Calculated properties

* Al2LiTe4 in No. 164: r2SCAN+rVV10 net magnetic moment 0.00 μB per atom
* Nb2Ba2O7 in No. 74: r2SCAN+rVV10 net magnetic moment 0.00 μB per atom
* Hf9Al2Hg2N6 in No. 164: DFT (r2SCAN) net magnetic moment 0.00 μB per atom
* GaB26As27 in C2: DFT (r2SCAN) net magnetic moment 0.00 μB per atom
* YTlS2 in No. 166: HSE06+D3 net magnetic moment 0.00 μB per atom
* In4IrRh3 in No. 229: r2SCAN+rVV10 net magnetic moment 0.00 μB per atom
* ZnSiAs2 in P-42c: DFT (r2SCAN) net magnetic moment 0.00 μB per atom
* Be2Y3P4N11 in No. 100: PBE0 net magnetic moment 0.00 μB per atom
* CaN4 in No. 65: DFT (r2SCAN) net magnetic moment 0.00 μB per atom
* iron arsenide (FeAs) in No. 129: DFT (r2SCAN) net magnetic moment 0.00 μB per atom
* Mo2GaB2 in I-4m2: DFT (r2SCAN) net magnetic moment 0.00 μB per atom
* Re3As7 in Im-3m: r2SCAN+rVV10 net magnetic moment 0.00 μB per atom
* TcPt14LiO16 in No. 2: DFT (r2SCAN) (remark: the magnetic order is undecided) net magnetic moment 0.12 μB per atom
* Sr3As2O in P4/mbm: r2SCAN+rVV10 net magnetic moment 0.00 μB per atom
* Cr2Mo in No. 227: DFT (r2SCAN) net magnetic moment 0.00 μB per atom
* NiZnGeO4 in No. 91: r2SCAN+U net magnetic moment 0.00 μB per atom
* Sr4YBiSe4 in I4/m: r2SCANh net magnetic moment 0.00 μB per atom
* Al9Ni9Ca in No. 160: DFT (r2SCAN) net magnetic moment 0.00 μB per atom
* Fe5Al8 in I4/m: DFT (r2SCAN) net magnetic moment 0.00 μB per atom
* BaSi2Te5 in No. 227: DFT (r2SCAN) net magnetic moment 0.00 μB per atom
* Mn6Sr5NaO18 in No. 193: DFT (r2SCAN) net magnetic moment 0.00 μB per atom
* InAgTeSe in No. 24: r2SCAN+rVV10 net magnetic moment 0.00 μB per atom
* Hg2Mg8K47I63 in No. 5: r2SCAN+rVV10 net magnetic moment 0.00 μB per atom
* Ga3Ru in No. 136: DFT (r2SCAN) net magnetic moment 0.00 μB per atom
* NiBF5 in No. 85: r2SCAN+U+rVV10 net magnetic moment 0.00 μB per atom
* CdHg4TeS4 in No. 82: r2SCAN+rVV10 net magnetic moment 0.00 μB per atom
* vanadium pentoxide (V2O5) in No. 26: DFT (r2SCAN) net magnetic moment 0.00 μB per atom
* TcTa7LaSr15O24N8 in No. 1: DFT (r2SCAN) net magnetic moment 0.00 μB per atom
* Zr3InBa16O24 in No. 1: r2SCAN0 (remark: the magnetic order is undecided) net magnetic moment 0.02 μB per atom
* NbZrSr2Rb4O7N in No. 7: r2SCAN+rVV10 net magnetic moment 0.00 μB per atom
* AlMn9 in No. 123: DFT (r2SCAN) (remark: the magnetic order is undecided) net magnetic moment 0.37 μB per atom
* MgCsTeF in No. 111: r2SCAN+rVV10 net magnetic moment 0.00 μB per atom